DFT results

Task: estimate the DFT (r2SCAN) result for a neutral Sc vacancy in Sc2GeTe in R-3m (28-atom cell).
Answer: avg. 1NN radial relaxation around the defect (+ outward, − inward) -0.038 Å and maximum host-atom displacement 0.079 Å

Q: What does MACE-MPA-0 (machine-learned potential) give for Zr4C3P in R-3m?
A: The Voigt–Reuss–Hill shear modulus is 126.8 GPa, the Young's modulus (Voigt–Reuss–Hill average) is 314.6 GPa, the elastic tensor component C11 is 377.5 GPa, the elastic tensor component C12 is 112.0 GPa, the elastic tensor component C13 is 130.2 GPa and the elastic tensor component C33 is 320.2 GPa.

Task: estimate the DFT (PBEsol) result for the (11-20) facet of TiMo2 in P-3m1 (8.8-Å-thick slab).
Answer: γ_surf 2.70 J m-2

Task: estimate the DFT (r2SCAN) result for the (11-20) surface of GaAlAs2 in P-3m1 (5.6 Å film) (remark: doubtful: the cell's symmetry or starting geometry may have kept it from a lower structure).
Answer: γ_surf 0.59 J m-2

Q: What does vdW-DF2 give for LaAuO in R-3m?
A: The hole effective mass (harmonic mean over directions) is 1.051 m0.

Q: What does DFT (r2SCAN) give for Pb substituting for Au in SrAuP in P63/mmc (1 in 8)?
A: The a-axis length is 4.364 Å, the cell length c is 8.706 Å, the mean distance between the dopant and its 3 nearest neighbours is 2.753 Å and the volumetric strain based on volume per atom is 3.272 %.

Q: What does hybrid DFT (HSE06) give for a neutral zirconium-site vacancy in ScZr2ZnN in P4/mmm (supercell size: 30 atoms)?
A: The electronic density of states near the Fermi level (within about 0.4 eV) is 0.406 states/eV per atom.

Task: estimate the hybrid DFT (HSE06) result for a neutral ruthenium-on-platinum antisite defect in Ru2CoPtAl4 in Cmmm (32-atom supercell, referenced to the pure elements) (remark: doubtful: it includes the strain energy of another functional's geometry).
Answer: E_form 1.15 eV

Q: What does SCAN+rVV10 give for the (100) surface of SrMnSb2 in P4/nmm (4.4 Å film) (remark: not the ground state; doubtful: it includes the strain energy of another functional's geometry)?
A: The γ_surf is 0.70 J m-2.

Task: estimate the hybrid DFT (HSE06) result for Zr3MnIn6 in Pm.
Answer: computed VBM–CBM gap 0.00 eV

Task: estimate the vdW-DF-C09 result for a neutral native oxygen interstitial in Ba6Bi3O2 in I4/mmm (33-atom supercell, referenced to the pure elements) (remark: doubtful: it includes the strain energy of another functional's geometry).
Answer: E_form -2.63 eV

Task: estimate the DFT (PBEsol) result for a vanadium dopant on an yttrium site in YB6 in Pm-3m (1/8 substitution).
Answer: a-axis length 4.082 Å, mean distance between the dopant and its 24 nearest neighbours 3.063 Å and volumetric strain based on volume per atom 0.484 %

Q: What does DFT (PBEsol) give for Si substituting for Ga in a sheet of InGaSSe (1 in 9) (remark: doubtful)?
A: The work function is 4.28 eV.

Q: What does hybrid DFT (HSE06) give for an antimony dopant on a tin site (site 1 of 2) in Pd12AgSn3 in P4/mmm (1/6 substitution)?
A: The electronic density of states near the Fermi level (within about 0.4 eV) is 0.437 states/eV per atom.

Task: estimate the PBEsol+DMFT result for TiVWFe9 in R3m.
Answer: maximum long-time d-shell magnetic moment in the paramagnetic phase 0.719 μ_B, largest instantaneous d-shell magnetic moment 1.903 μ_B and quasiparticle mass renormalisation 1.770

Task: estimate the DFT (PBEsol) result for LiMnCl3 in R-3.
Answer: V/N 19.8 Å³ per atom

Task: estimate the hybrid DFT (HSE06) result for the (010) facet of HfZrCoSi2 in C2/m (5.8-Å-thick slab).
Answer: work function 4.13 eV

Task: estimate the r²SCAN+D3(BJ) result for an ultrathin sheet of AsP3 in Pm (number of layers: 1).
Answer: cleavage energy 0.23 J m-2

Q: What does DFT-LDA give for the (001) facet of RuGeSi in P4/nmm (10.7-Å-thick slab) (remark: doubtful: it includes the strain energy of another functional's geometry)?
A: The γ_surf is 1.30 J m-2.

Q: What does DFT (r2SCAN) give for MgZrPdZn in F-43m?
A: The a-axis length is 6.516 Å, the density is 6.897 g cm⁻³, the average nearest-neighbor distance is 2.822 Å and the smallest interatomic separation is 2.822 Å.

Task: estimate the r²SCAN+rVV10 result for VCr8 in I4/mmm.
Answer: computed VBM–CBM gap 0.00 eV

Task: estimate the DFT (r2SCAN) result for As substituting for Ga in B2 CoGa in Pm-3m (1 in 16).
Answer: electronic density of states near the Fermi level (within about 0.4 eV) 0.457 states/eV per atom, near-E_F spin polarization 16.67 %, net magnetic moment of the simulation cell (spin only) 8.735 μ_B and maximum site-projected spin moment 0.796 μ_B

Task: estimate the HISS+SOC result for a neutral As-on-Sb antisite (site 5 of 6) in Ga2Al2AsSb3 in Cm (48-atom cell).
Answer: computed largest spacing between adjacent energy levels near the Fermi level 0.207 eV and computed energy gap between occupied and unoccupied states 0.207 eV

Task: estimate the DFT (r2SCAN) result for the (010) surface of Ti3In2Se6 in C2/m (5.3 Å film).
Answer: electron affinity χ 4.61 eV